First-principles data

Formula; Symmetry; Case; Functional; Remark; Energy relative to the I-42m order [meV/atom]
monoclinic Mg2CuGaSe4; C2; -; r²SCAN; -; -3.346
orthorhombic Na2InGaTe4; Amm2; -; DFT-LDA; doubtful: it includes the strain energy of another functional's geometry; 5.778
orthorhombic Ca2CdZnSe4; Pmm2; -; r2SCAN50; doubtful: it includes the strain energy of another functional's geometry; 5.428
Cu2GaAlS4; P1; -; r²SCAN; -; 41.28
orthorhombic PdSn3P4; Pmm2; -; vdW-DF2; doubtful: it includes the strain energy of another functional's geometry; 23.02
monoclinic AgCd2GaO4; C2; -; GGA-PBEsol; -; 17.77
monoclinic Cu3SbSe4; Pc; -; SCAN+rVV10; doubtful: it includes the strain energy of another functional's geometry; 57.81
FrRb2TaTe4; P-42c; P222 order with 33% unlike pairs; optPBE-vdW; doubtful: it includes the strain energy of another functional's geometry; 4.633
Cd2SnGeAs4; Aem2; -; DFT-LDA; doubtful: it includes the strain energy of another functional's geometry; -0.874
Ga4GeSb2Te; Fmm2; Fmm2 order; optB88-vdW; doubtful: it includes the strain energy of another functional's geometry; 8.477
Li2HgBr4; I-4; -; mBEEF; doubtful: it includes the strain energy of another functional's geometry; -0.367
Cd2GeSe4; P1; -; r²SCAN; -; 72.25
LiZn2ScO4; I-4; -; GGA-PBEsol; -; -0.764
Rb2CsNbO4; Aem2; -; DFT-LDA; doubtful: it includes the strain energy of another functional's geometry; 17.83
monoclinic Cu2CdGeS4; C2; -; PET-MAD-S 1.6 (machine-learned potential); -; 17.93
orthorhombic Ni3GeSe4; Amm2; -; MACE-MPA-0 (machine-learned potential); -; 24.55